Calculated properties

1. trigonal SbS [P-3m1], temperature: 300, doping: 20: r2SCAN with spin-orbit coupling conductivity mass with 10²⁰ electrons per cm³ at 300 K 0.27 mₑ, conductivity mass with 10²⁰ holes per cm³ at 300 K 0.76 mₑ